{"compound": "adsorbate-free Pt(111)", "system": "surface Pt atom (bonded to 9 Pt, and to Cl of the adsorbate; 0.1 Å above the adsorbate-free surface's top heavy atom) beside reacted ClF3 (split into ClF (on Pt) and 2 × F (on Pt)), coverage 0.94 per nm²", "method": "RPBE ΔSCF on r2SCAN+rVV10 geometries", "remark": "its lab check passed, but had no case like this; other products may be lower", "core-level Pt 4f7/2 binding energy (from the Fermi level, calibrated to one measured line) [eV]": 71.19, "core-level Pt 4f7/2 binding-energy shift (relative to the substrate's own line) [eV]": 0.12}